Simulation summary

formula  symmetry  system  functional  density of states within about 0.4 eV of the Fermi energy [states/eV per atom]
orthorhombic YNbSi4  Amm2  V_{Y}^× center, 30-atom simulation cell  DFT (PBE)  0.320
Ga4N3As  Cm  -  LAK  0.049
orthorhombic ZnB2CSi  Pmn21  -  DFT (PBEsol)  0.130
trigonal TaWSi2C4  P3m1  B_{C} center (next to 3 Si and 1 Ta), on 1 of 16 sublattice sites  DFT (PBE)  0.360
tetragonal Ti4AlSi3  I4/mmm  -  DFT (r2SCAN)  0.569
hexagonal IrAl5Cu  P-6m2  -  DFT (PBEsol)  0.405
trigonal Cu3Sn2Bi  P-3m1  As_{Sn} center (site 1 of 2), 25% As doping  DFT (r2SCAN)  0.369
Hf7TiC4N4  Pmm2  W substituting for Hf (site 5 of 5), 1 in 14  TPSS  0.248